Computed values

Ti9Zn3Ga2C4 (space group P-6m2) was studied in r²SCAN, where its formation enthalpy equals -0.64 eV per atom.

RuAl(110) covered by Fe4N(110) was studied in r2SCAN+rVV10, where its work of separation per unit area equals 4.58 J m-2, its minimum distance across the interface d_min equals 2.44 Å and its ΔΦ (Fe4N relative to RuAl) equals -0.856 eV.

Within r2SCAN+rVV10, P-3m1 MgCl2(0001) on P-3m1 MgO2H2(0001) is found to have a work of separation per unit area of 0.192 J m-2, a minimum distance across the interface d_min of 2.42 Å and an interface dipole barrier of -0.00207 eV.

the InGaAs (50% In)/In0.1875Al0.75Ga0.0625As0.6875Sb0.3125 interface, coherently strained to (001)-oriented InP was studied in HSE06+SOC, where its conduction band offset of In0.1875Al0.75Ga0.0625As0.6875Sb0.3125 with respect to In0.5Ga0.5As equals 0.946 eV, its valence band offset of In0.5Ga0.5As with respect to In0.1875Al0.75Ga0.0625As0.6875Sb0.3125 equals 0.0173 eV, its theoretical Eg(In0.5Ga0.5As) equals 0.652 eV and its theoretical Eg(In0.1875Al0.75Ga0.0625As0.6875Sb0.3125) equals 1.61 eV.

P-3m1 HfS2(0001) on R-3m Bi2Te2S(0001) was studied in r2SCAN+rVV10, where its work of separation per unit area equals 0.235 J m-2, its minimum distance across the interface d_min equals 3.58 Å and its interface dipole barrier equals 0.113 eV.

4H SiC(11-20) covered by hexagonal YSi2(10-11) was studied in r2SCAN+rVV10 (remark: this method failed a lab check: work of separation), where its work of separation per unit area equals 2.09 J m-2.

Within r2SCAN+rVV10, LaSb(100) covered by NbPd3(101) is found to have a work of separation per unit area of 2.38 J m-2, a minimum distance across the interface d_min of 2.59 Å and a ΔΦ (NbPd3 relative to LaSb) of 0.589 eV.

Within r2SCAN+rVV10 with HSE06 band edges, LaGaO3(001)/CuAlS2(110) is found to have a valence band offset of LaGaO3 with respect to CuAlS2 of -2.37 eV and a conduction band offset of LaGaO3 with respect to CuAlS2 of -0.000349 eV.